| Formula | Space group | Functional | Largest atomic moment [μB] | Magnetisation [T] | Size of the spin polarisation at Fermi level [%] | Lead of parallel spins over the best other order [meV per magnetic atom] |
|---|---|---|---|---|---|---|
| cubic NiIrP6 | Pn-3, no. 201 | r2SCAN | 0.41 | 0.07 | 9 | 14 |